First-principles data

orthorhombic Zr3Ti2Si3 (zirconium titanium silicide) in Pnma, orthorhombic, (111) face by DFT-r2SCAN => surface energy 1.9 J/m2
cubic Pd-Al compound PdAl2 in Fm-3m, cubic, (111) face by DFT-r2SCAN => surface energy 1.2 J/m2
tetragonal Pt-Au-Al compound Pt2AuAl in P4/nmm, tetragonal, (001) face by DFT-r2SCAN => surface energy 1.1 J/m2
cubic NbCu3Po4 in P-43m, cubic, (311) face by DFT-r2SCAN (remark: may be polar) => surface energy 0.5 J/m2
tetragonal Hg2Cd2TeSe3 in P-4m2, tetragonal, (001) face by r2SCAN+rVV10 => surface energy 0.2 J/m2
monoclinic WMoO6 (tungsten molybdenum oxide) in P21, monoclinic, (001) face by r2SCAN+U+rVV10 (remark: may be polar) => surface energy 1.8 J/m2
orthorhombic K3Nb3O6(BO3)2 in Pmc21, orthorhombic, (001) face by DFT-r2SCAN (remark: may be polar) => surface energy 1.4 J/m2
HfSb in Cmcm, (010) surface by DFT-r2SCAN => surface energy 0.6 J/m2
monoclinic CaScGaSiO6 in P21/c, monoclinic, (110) face by DFT-r2SCAN => surface energy 1.0 J/m2
Nb3Ir4Al2Sb3 in P-43m, (221) surface by r2SCAN+rVV10 (remark: may be polar) => surface energy 2.1 J/m2
tetragonal Li4La2BeSiO8 in P-42m, tetragonal, (110) face by DFT-r2SCAN => surface energy 1.0 J/m2
monoclinic copper zirconate in P21/c, monoclinic, (211) face by r2SCAN+U+rVV10 (remark: perhaps lowered by a distortion) => surface energy 1.2 J/m2
Ta3Co4Be7Si in Fm-3m, (110) surface by DFT-r2SCAN => surface energy 2.8 J/m2
triclinic copper(II) metavanadate, (01-1) face by r2SCAN+U+rVV10 => surface energy 0.9 J/m2
tetragonal Ge3Se4Br4 in P-42m, tetragonal, (210) face by r2SCAN+rVV10 => surface energy 0.1 J/m2
monoclinic Hf3ZrN2 (hafnium zirconium nitride) in C2/m, monoclinic, (20-1) face by DFT-r2SCAN => surface energy 2.2 J/m2